HSE06 run on Ba3In2O5F2 in #139 finished: theoretical band gap = 3.2 eV
r²SCAN run on zincblende magnesium selenide finished: formation energy = -1.5 eV per atom [expt.: MgSe (NaCl type (B1), Fm-3m): formation enthalpy = -272 kJ/mol (298 K)]